## AlKTe₂ (space group I4/mcm)
HSE06 hybrid DFT results
net magnetization: 0.00 μ_B/atom

## tungsten(111) (space group Pm-3n)
r2SCAN meta-GGA results
surface energy: 3.94 J/m²
measured: W (Im-3m): mean surface energy 2.9 J/m²